Computed values

r2SCAN+rVV10 gives HfCl4 adsorbed on a full inhibitor layer of (dimethylamino)dimethyl(octyl)silane (bound by SiMe2(nOct)(NMe2) → SiC12H28N* + ½ H2; 1.3 per nm²), less one molecule per cell, on bare Cu(111) (1.48 nm² cell) (remark: not checked against measurements) a molecular adsorption energy (negative if bound) of -1.62 eV.